First-principles data

## Sc4Ru2NiGa [R-3m], Ti-on-Sc substitution (next to 3 Ga, 1 Ni, 4 Ru and 6 Sc), site fraction 1/16
r2SCAN results
substitution energy: 0.08 eV

## B11 TiAu, In-on-Ti substitution, site fraction 1/16
MACE-MPA-0 (machine-learned potential) results
substitution energy: 0.96 eV